First-principles data

| Formula | Symmetry | Method | Formation energy [eV atom⁻¹] |
|---|---|---|---|
| Sc6As5P | #12 | r²SCAN | -1.61 |